Simulation summary

Compound	Case	Functional	Spin multiplicity of the ground state
gaseous Fe(OAc)3⁻	anion of: tris(acetato)iron	ωB97M-V//ωB97X-D3(BJ)	5
gaseous VH(OEt)3⁻	anion of: triethoxohydridovanadium	ωB97M-V//ωB97X-D3(BJ)	3